Simulation summary

formula & space group & system & functional & remark & result \\
\hline
B33 PtZr & - & r2SCAN-optimized geometry with lattice parameters a < c < b & LAK + Boltzmann transport with a constant mean free path & not checked against measurements; the lattice has imaginary phonons at 295 K in one or more functionals & transverse orbital magnetoresistance Δρ/ρ (averaged over three axes, with field times mean free path at 100 T nm) 1.7 %; transverse orbital magnetoresistance Δρ/ρ (averaged over three axes, with field times mean free path at 1000 T nm) 37 %; longitudinal orbital magnetoresistance Δρ/ρ (averaged over three axes, with field times mean free path at 100 T nm) 0.72 %; longitudinal orbital magnetoresistance Δρ/ρ (averaged over three axes, with field times mean free path at 1000 T nm) 13 % \\
Ge–Si bond oxidation in Ge(SiH3)3-SiH3 (SiGe cluster model) by aqueous H2O2 & - & 3 additional explicit water molecules, 1 M etchant, single-step oxidation & r²SCAN-D4/SMD//B3LYP-D4 & this method missed its lab check & Gibbs energy of the reactant complex relative to the separated reactants (25 °C) 28.3 kJ/mol; Gibbs energy of the transition state relative to the separated reactants (Ge-O forms, Si-O forms, Ge-Si breaks, O-O breaks and 3 H transfers, 25 °C) 94.2 kJ/mol; Gibbs energy of the product complex relative to the separated reactants (25 °C) -370.2 kJ/mol \\
rock salt AlN with Ca on 33.3% of the cation sites and Ta on 16.7% of the cation sites & - & stress-free, one quasi-random Al24Ca16Ta8N48 cell & r²SCAN & the same calculation in r2SCAN+rVV10 missed its lab check & energy relative to the wurtzite phase 88.1 meV per formula unit \\
amorphous SiO2 surface with 4.1 OH nm⁻² & - & etch step (*O)Si(OH)3 + H2O(g) → *OH + Si(OH)4(g) (H2O breaking the last Si-O back bond; once the site has reacted with 1 H2O), Si site with initial Si–O bond lengths of 1.61, 1.62, 1.63 and 1.64 Å, cell area 1.45 nm² & transition-state theory on HSE06-D3(BJ)//r²SCAN+rVV10 & r2SCAN+rVV10 missed its lab check on barriers; a higher saddle may lie on the way; one patch of a glass that a learned potential made; one site of one small amorphous model; the surface is metastable, as it has a lower form & log10 of the rate of crossing the barrier in s⁻¹ (from the gas at 1 Torr, per free site, 250 °C) -7.4; log10 of the rate of crossing the barrier in s⁻¹ (from the gas at 1 Torr, per free site, 600 °C) -3.6; log10 of the rate constant of crossing the barrier in s⁻¹ (from the adsorbed state, 25 °C) -14.7; log10 of the rate constant of crossing the barrier in s⁻¹ (from the adsorbed state, 250 °C) -3.0; log10 of the rate constant of crossing the barrier in s⁻¹ (from the adsorbed state, 600 °C) 3.2 \\
amorphous In-Ga oxide (In:Ga = 1:1) & - & O atom (bonded to 1 In and 2 Ga at 1.86 to 2.19 Å), defect-free, quenched sample 1 & r²SCAN with semicore states & such values missed their lab check; a learned potential made the glass & quadrupole coupling C_Q of ¹⁷O 5.19 MHz \\
interstitial O near the interface of amorphous HfO2 on amorphous InGaZnO4 & - & 1.4 Å into the amorphous InGaZnO4 from interface 1, bonded to 1 O at charge +2, bonded to 1 Ga + 3 Zn at charge -2 & HSE06 & one site in one model & net spin moment (charge state +1) 1 μB; length of the O atom's shortest bond, to O (charge state +1) 1.293 Å; intrinsic atomic orbital (IAO) charge of the O atom (charge state +1) -0.25 e; largest Hirshfeld spin of one atom, on O (charge state +1) 0.51 μB \\
cyclopentadienyl formation on Rh(211) via cyclo[CH(O)CHCHCHCH]* → C5H5* + O* & - & - & r²SCAN+rVV10//rev-vdW-DF2 & the same calculation in rev-vdW-DF2 missed its lab check; the slab's lower magnetic state isn't used & activation barrier from the adsorbed reactant 0.51 eV \\
tetragonal HfO2:Ca,Mo (P42/nmc, 6.25% Ca and 6.25% Mo relative to all cations) & - & zero stress, one Hf28Ca2Mo2O64 special quasirandom structure (SQS) & r²SCAN+rVV10 & the tetragonal cell is distorted, and is tetragonal only on average & effective coordination number of O 3.1; mean bond length of O 2.102 Å \\
dissociation of adsorbed CH3C into CH2C* and H* on Al-terminated RuAl(100) & - & - & harmonic transition-state theory on r²SCAN+rVV10//rev-vdW-DF2 & the same calculation in rev-vdW-DF2 missed its lab check on barriers & log10 of the forward rate constant in s⁻¹ (200 °C) 5.7; log10 of the forward rate constant in s⁻¹ (300 °C) 6.9; log10 of the forward rate constant in s⁻¹ (400 °C) 7.8; log10 of the backward rate constant in s⁻¹ (300 °C, per site at unit coverages) 8.1 \\
GeH3(NH2)⁺ → GeH2(NH2)⁺ + H (gas phase) & - & - & ωB97M-V//ωB97X-D3(BJ) & not checked against measurements & dissociation energy at 0 K 1.15 eV \\
gas-phase ligand exchange Ru(Me-amd)2(CO)2 + Al(CH3)3 → Ru(Me-amd)(CH3)(CO)2 + Al(Me-amd)(CH3)2 & - & Me-amd: N,N'-dimethylacetamidinate & PBE0-D3(BJ)//ωB97X-D3(BJ) & not checked against measurements & transition-state enthalpy at 298 K (relative to the separated reactants, singlet path, step 1 of 2) -23.0 kJ/mol \\
NiAl & Pm-3m & Br migration by the interstitial mechanism & PBEsol on rescaled r²SCAN geometries & not checked against measurements; the small cell strains the interstitial, raising its energy; the small cell strains the saddle, raising its energy & migration barrier for diffusion in three dimensions (without zero-point energy) 0.38 eV; migration barrier for diffusion in three dimensions (with zero-point energy from r2SCAN) 0.37 eV \\